Simulation summary

Eu-doped antipolar orthorhombic Pbca Hf₀.₅Zr₀.₅O₂ with 6.25% Eu on the cation sites and 1.56% charge-compensating O vacancies on the O sites, stress-free, one quasi-random Hf15Zr15Eu2O63 cell
functional: r2SCAN+rVV10
mean Bader charge of Eu: 2.20 e
mean Bader charge of Hf: 2.73 e
mean Bader charge of Zr: 2.69 e
mean Bader charge of O: -1.36 e